DFT results

[r²SCAN] SnCd₄S₅ (space group I4/mmm), pressurized to 2 GPa: lowest zone-centre optic mode frequency (negative when imaginary) = 42.69 cm^-1
[mBEEF] GaCdSbSe (space group R3m): theoretical band gap = 0.52 eV